DFT results

According to r²SCAN+rVV10, the (1 0 0) face of Ba1 S3 (space group #113) (terminated by S over BaS, from the bulk band edges) has an ionisation energy of 5.5 eV.
At the r²SCAN+rVV10 level, the (0 0 1) face of Eu1 Ge1 S3 (space group #2) (terminated by 3 S over Eu, from the bulk band edges) shows an ionisation energy of 3.9 eV.
At the r2SCAN meta-GGA level, the (1 1 0) face of thortveitite-type In<sub>2</sub>Ge<sub>2</sub>O<sub>7</sub> (terminated by 2 O over In, from the bulk band edges) shows an ionisation energy of 8.0 eV.
At the r2SCAN meta-GGA level, the (1 1 2) face of Ag2 Be1 S4 Si1 (space group #82) (terminated by a half-occupied layer of S over 2 S and Ag<sub>2</sub>BeSi, from the bulk band edges) shows an ionisation energy of 6.6 eV.
According to HSE06 hybrid DFT, the (0 1 0) face of Mn1 Sb2 Sr2 (space group #62) (terminated by Mn1 Sb2 Sr2 over SrSb, from the bulk band edges) has an ionisation energy of 4.2 eV.
According to r²SCAN+U, the (1 0 1) face of distorted infinite-layer CaFeO<sub>2</sub> (terminated by O over Fe, from the bulk band edges) has an ionisation energy of 4.8 eV.
At the HSE06 hybrid DFT level, the (0001) face of MgGeO<sub>3</sub> ilmenite (terminated by Mg over 3 O, from the bulk band edges) shows an ionisation energy of 6.7 eV.
According to r²SCAN+rVV10, the (0 1 0) face of S1 Te4 Zn5 (space group #44) (terminated by Te over Zn and Zn, from the bulk band edges) has an ionisation energy of 5.2 eV.
At the HSE06 hybrid DFT level, the (01-12) face of Ga1 O3 Rh1 (space group #148) (terminated by 2 O over Ga, from the bulk band edges) shows an ionisation energy of 6.4 eV.
According to r2SCAN meta-GGA, the (0 1 0) face of O6 Sr3 V1 (space group #36) (terminated by 2 O over O, V and 2 Sr, from the bulk band edges) has an ionisation energy of 6.5 eV.
At the r²SCAN+U level, the (1 0 0) face of O8 Sr1 Ti4 (space group #2) (terminated by 2 O over 2 Ti, from the bulk band edges) shows an ionisation energy of 5.2 eV.
At the HSE06 hybrid DFT level, the (1 1 0) face of Ca1 O2 (space group #15) (terminated by CaO over 2 O, from the bulk band edges) shows an ionisation energy of 5.3 eV.
At the HSE06 hybrid DFT level, the (1 0 -1) face of Bi1 K1 P2 S6 (space group #4) (terminated by S over 2 S, from the bulk band edges) shows an ionisation energy of 6.5 eV.
At the HSE06 hybrid DFT level, the (0001) face of B1 Be2 F2 O3 Tl1 (space group #155) (terminated by a half-occupied layer of Tl over F, from the bulk band edges) shows an ionisation energy of 6.6 eV.
According to r²SCAN+rVV10, the (010) surface of stibioclaudetite (SbAsO3) (space group P21/c) (ending in AsO over SbO, from the bulk band edges) has an ionisation energy of 5.9 eV.
At the r²SCAN+U level, the (1 0 0) face of Rb<sub>2</sub>Ni(H<sub>2</sub>P<sub>2</sub>O<sub>7</sub>)<sub>2</sub>·2H<sub>2</sub>O (space group #2) (terminated by O over H, from the bulk band edges) shows an ionisation energy of 6.7 eV.
At the HSE06 hybrid DFT level, the (1 0 0) face of Hg1 Te2 Zn1 (space group #115) (terminated by HgTe over ZnTe, from the bulk band edges) shows an ionisation energy of 5.4 eV.
According to r2SCAN meta-GGA, the (100) surface of Y(SeO3)F (space group P21/m) (ending in F over Se, from the bulk band edges) has an ionisation energy of 7.8 eV.
At the r²SCAN+rVV10 level, the (0 1 1) face of C<sub>28</sub>H<sub>26</sub>Mn<sub>2</sub>N<sub>4</sub>O<sub>10</sub> (space group #2) (terminated by H (out of CH) over 2 H (out of C<sub>3</sub>H<sub>3</sub>O), 2 H, a half-occupied layer of C, C<sub>3</sub>HO (out of C<sub>3</sub>H<sub>3</sub>O), H, C (out of CH) and CHNO, from the bulk band edges) shows an ionisation energy of 4.0 eV.
At the HSE06 hybrid DFT level, the (150) surface of Pb5ZrTi4O15 (space group Cmm2) (ending in ZrTi4O10 over Pb5O5, from the bulk band edges) shows an ionisation energy of 5.9 eV.
According to r2SCAN meta-GGA, the (11-20) face of Hg1 Mg1 S2 (space group #156) (terminated by Hg1 Mg1 S2 over Hg1 Mg1 S2, from the bulk band edges) has an ionisation energy of 5.9 eV.
At the HSE06 hybrid DFT level, the (02-21) face of Ba1 Ge7 P12 (space group #148) (terminated by a half-occupied layer of Ge over P, from the bulk band edges) shows an ionisation energy of 5.2 eV.
According to HSE06 hybrid DFT, the (0 0 1) face of As1 Mg1 Na1 (space group #129) (terminated by Na over As, from the bulk band edges) has an ionisation energy of 3.3 eV.
At the r2SCAN meta-GGA level, the (1 1 2) face of Ag2 As1 Cu1 O4 (space group #1) (terminated by a half-occupied layer of O over Ag<sub>2</sub>As, from the bulk band edges) shows an ionisation energy of 5.3 eV.
At the r2SCAN meta-GGA level, the (2 0 -1) face of Cu2 O10 P2 U1 (space group #12) (terminated by O over P, 2 O and O, from the bulk band edges) shows an ionisation energy of 10.1 eV.
According to r2SCAN meta-GGA, the (1 1 0) face of O4 Sn1 Zn2 (space group #65) (terminated by Zn over O, from the bulk band edges) has an ionisation energy of 6.5 eV. Experiment gives O4 Sn1 Zn2 (Fd-3m) an ionisation energy of 7.94 eV.
According to r2SCAN meta-GGA, the (1 1 0) face of Cu3 Se2 Te2 V1 (space group #35) (terminated by a half-occupied layer of Cu over Te, from the bulk band edges) has an ionisation energy of 4.3 eV.
At the HSE06 hybrid DFT level, the (1 1 0) face of Co5 Sb5 V4 (space group #82) (terminated by a half-occupied layer of Sb over Co, from the bulk band edges) shows an ionisation energy of 5.0 eV.
According to r²SCAN+rVV10, the (110) facet of C14H8AgN5 (space group #15) (Ag-terminated, with N, H and N beneath, from the bulk band edges) has an ionisation energy of 5.4 eV.
According to HSE06 hybrid DFT, the (0 1 0) face of Rb2 S4 Zn3 (space group #72) (terminated by Zn over 2 S, from the bulk band edges) has an ionisation energy of 5.9 eV.
At the HSE06 hybrid DFT level, the (1 0 1) face of Ga2 Se2 Te1 (space group #109) (terminated by a half-occupied layer of Ga over Te, from the bulk band edges) shows an ionisation energy of 6.1 eV.
At the r²SCAN+rVV10 level, the (0 0 1) face of Ag1 Se4 Sn2 Y1 (space group #10) (terminated by a half-occupied layer of Sn over 2 Se, from the bulk band edges) shows an ionisation energy of 3.9 eV.